DFT results

* inverse perovskite Sc3InN, (310) surface plane: PBE surface energy 1.64 J m-2
* Sr2Pd6Sb [No. 12], (100) surface plane: r²SCAN surface energy 1.03 J m-2
* LiPt [No. 221], (110) surface plane: PBE surface energy 1.20 J m-2
* PbSn2O6 [No. 136], (110) surface plane: r2SCAN+rVV10 surface energy 1.38 J m-2
* β-ThSi2, (20-21) surface plane: r2SCAN+rVV10 surface energy 1.24 J m-2
* CuZnS2 [P-4m2], (201) surface: r²SCAN surface energy 0.57 J m-2
* ScHf2As3Se6 [No. 162], (0001) surface plane: r²SCAN surface energy 0.04 J m-2
* TlZrSe2 [No. 164], (0001) surface plane: r2SCAN+rVV10 surface energy 0.39 J m-2
* Tl2MgS2 [No. 72], (100) surface plane: r2SCAN+rVV10 surface energy 0.39 J m-2
* HfZr2 [No. 8], (010) surface plane: r²SCAN surface energy 1.95 J m-2
* BaPdGe3 [I4mm], (112) surface: r2SCAN+rVV10 surface energy 0.92 J m-2
* rock-salt ScSe [No. 225], (100) surface plane: r2SCAN+rVV10 surface energy 0.61 J m-2